DFT results

formula; space group; system; method; result
monoclinic PON; C2; -; r2SCAN meta-GGA; "mass per unit volume 3.51 g/cm³; energy relative to competing phases 176 meV/atom; cohesive energy 4.78 eV/atom"
tetragonal Mn₂HfMg; P4/mmm; -; r2SCAN meta-GGA; "mass per unit volume 7.18 g/cm³; energy relative to competing phases 230 meV/atom; cohesive energy 3.55 eV/atom; DOS at E_F 0.63 per eV per atom"
cubic GaTiFe₂; Fm-3m; -; r2SCAN meta-GGA; formation energy -0.17 eV/atom
orthorhombic GaMn; Pmma; -; r2SCAN meta-GGA; "mass per unit volume 7.26 g/cm³; energy relative to competing phases 56 meV/atom; cohesive energy 3.21 eV/atom; DOS at E_F 0.47 per eV per atom"
tetragonal AlCdSiAs₃; I-42d; light: lamp, lifetime: 1, gap: HSE06, bands: semilocal; HSE06, with r2SCAN's spin-orbit correction; calculated cell absorber E_g 1.64 eV
monoclinic AgRu₂P₃; Pm; -; r2SCAN+rVV10; cell volume per atom 14.7 A^3/atom
Bi2(SO4)3; C2/c; -; HSE06 hybrid DFT; calculated lowest direct bandgap 6.05 eV
tetragonal Mn₂YB₂; I4/mmm; (1 1 6) face; r2SCAN meta-GGA; E_vac − E_F 3.48 eV
tetragonal AuWTiHf; P4/nmm; -; r2SCAN meta-GGA; magnetic moment per atom 0.00 Bohr magnetons per atom
tetragonal FeLi₃N₂; P-4m2; -; HSE06 hybrid DFT; calculated lowest direct bandgap 3.12 eV
monoclinic Cu₂KCl₄F; P2₁/c; -; r2SCAN+rVV10; magnetic moment per atom 0.00 Bohr magnetons per atom
monoclinic SnGaInO₅; P2/m; -; r2SCAN meta-GGA; formation energy -1.92 eV/atom